{"compound": "ordered Hg0.5Zn0.5Se", "space_group": "P-3m1", "method": "PBEsol+D3(BJ)", "volume [Å³ per atom]": 24}
{"compound": "LiBiTi2O6", "space_group": "R3", "system": "+2% biaxial strain in the (0001) plane", "method": "DFT-r2SCAN", "remark": "doubtful", "average electron effective mass [m_0]": 1.09}
{"compound": "MgCdHgTe3", "space_group": "P3m1", "method": "r2SCAN+rVV10", "remark": "without LO-TO splitting", "highest optical phonon frequency at Γ [cm^-1]": 258}
{"compound": "molybdenum monoarsenide", "space_group": "I41md", "system": "on the lattice of NbAs", "method": "DFT-PBEsol", "density of states within about 0.2 eV of the Fermi energy [states/eV per atom]": 0.775, "mean Fermi velocity ⟨vF⟩ [10⁵ m/s]": 3.245, "shear modulus (VRH average) [GPa]": 75.36, "Hill-averaged Young's modulus [GPa]": 191.9, "elastic stiffness c11 [GPa]": 232.7, "elastic stiffness c12 [GPa]": 111.4}
{"compound": "CoWP", "space_group": "Pnma", "system": "+1% uniaxial strain along [010]", "method": "DFT-PBEsol", "volume [Å³ per atom]": 12}
{"compound": "Ba4PbTi5O15", "space_group": "P4/mmm", "method": "DFT-PBE", "average electron effective mass [m_0]": 0.64}
{"compound": "HfSi3C3Sn", "space_group": "Cm", "method": "PET-OMat-S (machine-learned potential)", "formation energy per atom [eV atom⁻¹]": 0.2}
{"compound": "SrCaAsI", "space_group": "Pmm2", "system": "-0.5% biaxial strain in the (001) plane", "method": "DFT-PBEsol", "volume [Å³ per atom]": 43}
{"compound": "ZrTa2", "space_group": "Fd-3m", "method": "vdW-DF-cx", "softest optical mode frequency at q = 0 (negative if unstable) [cm^-1]": 62.10}
{"compound": "ordered Sn0.75Si0.25O2", "space_group": "R-3", "system": "+0.8% biaxial strain in the (0001) plane", "method": "DFT-PBEsol", "average electron effective mass [m_0]": 0.16}
{"compound": "ordered Cd0.5Zn0.5Sn2O5", "space_group": "Amm2", "system": "-2% biaxial strain in the (010) plane", "method": "HSE06@PBE", "calculated minimum direct band gap [eV]": 2.606}
{"compound": "Ti2HgN2", "space_group": "P4mm", "method": "DFT-PBE", "a-axis lattice constant [Å]": 3.905, "lattice parameter c [Å]": 5.653, "density [g/cm³]": 6.247, "⟨dNN⟩ [Å]": 2.108}
{"compound": "CuAu-ordered In0.5Ga0.5Sb", "system": "-0.5% biaxial strain in the (001) plane", "method": "DFT (LDA)", "(001) out-of-plane strain [%]": 0.520}
{"compound": "CdZn9", "space_group": "Amm2", "system": "-0.75% biaxial strain in the (001) plane", "method": "DFT-r2SCAN", "remark": "doubtful: the k-mesh, or the interpolation on it, may be too coarse", "density of states within about 0.2 eV of the Fermi energy [states/eV per atom]": 0.211}
{"compound": "cubic sodium selenoantimonate", "system": "+2% biaxial strain in the (001) plane", "method": "MACE-MPA-0 (machine-learned potential)", "softest optical mode frequency at q = 0 (negative if unstable) [cm^-1]": 40.17}
{"compound": "ordered Na0.5Li0.5BaAs", "space_group": "P-62m", "method": "CHGNet 0.3.0 (machine-learned potential)", "volume [Å³ per atom]": 29}